DFT results

compound; symmetry; case; theory; remark; total (electronic + ionic) dielectric constant
cubic Ca3PBr3; Pm-3m, #221; [001] axis strained by -1.5%, remaining dimensions unchanged; PBEsol; -; 11
CsInS2; C2/c; -; PBEsol; -; 8
monoclinic Mg3Te2S; Cc, #9; P = 1.5 GPa; r²SCAN; -; 7
tetragonal ordered Ge0.25Si0.75C; P-4m2, #115; [001] axis strained by +3%, remaining dimensions unchanged; PBEsol; -; 11
cubic SrSiF6; Fm-3m, #225; -; N12; -; 4
rhombohedral RhLaF6; R-3, #148; -; r²SCAN; doubtful: it relaxed to a cell whose proportions differ from the given one's by over 8%; 7
Ca4SSe3; Cmmm; -3.6% biaxial strain in the (001) plane, other dimensions held; r²SCAN; -; 10
Ra2YBiO6; C2/m; -; r²SCAN; doubtful; 24